Simulation summary

* FePt4 (10-11) surface (R-3m), 9.4 Å film: r²SCAN theoretical electronic band gap 0.00 eV
* Rh5Si3 (Pbam): r²SCAN heat of formation -0.77 eV atom⁻¹